Crystal	System	Theory	Remark	q (E_VBM ≤ EF ≤ E_CBM, SnO) [e]
N-decorated V_O near the interface of amorphous Al2O3 on SnO(001)	at a depth of 2.7 Å in the SnO from interface 1	HISS	one site in one model; shallow levels aren't counted	-1